DFT results

MACE-MPA-0 (machine-learned potential) gives Y5Ti3Sb8 [No. 166] an elastic stiffness constant C44 of 53.96 GPa, a νH of 0.254, a speed of sound (longitudinal, polycrystalline) of 4.299 km s⁻¹, an isotropic aggregate VS of 2.469 km s⁻¹ and a θD from elastic constants of 273.1 K.